## tetragonal Al5InAs6 [P-4m2]
hybrid DFT (HSE06) results
calculated largest eigenvalue gap in the neighborhood of the Fermi level: 2.056 eV
calculated gap between the highest occupied and lowest unoccupied levels: 2.056 eV